First-principles data

Compound	Symmetry	System	Functional	Remark	Lattice thermal conductivity at 200 K [W/(m K)]	Lattice thermal conductivity at 400 K [W/(m K)]	Lattice thermal conductivity at 600 K [W/(m K)]
rutile GeO2	P4_2/mnm	Mg interstitial (Mg_i), defect charge +2, conc. 1E20 cm-3, w/o free-carrier scattering, directional avg.	HSE06 (partly with r²SCAN force constants) + T-matrix and Boltzmann transport	the same calculation in r2SCAN missed its lab check on dopants that give free carriers; the defect's scattering is probably a little low	49.7	25.8	17.9